Compound, Space group, System, Method, a-axis length [Å], Lattice constant b [Å], c-axis length [Å], Density [g cm⁻³], Mean nearest-neighbour (NN) spacing [Å], Shortest S–neighbor distance in the first coordination shell [Å]
W2Mo2S7Se, Cm, +0.5% uniaxial strain along [001], PBE+D3(BJ), 24.98, 3.164, 5.510, 6.745, 2.413, 2.397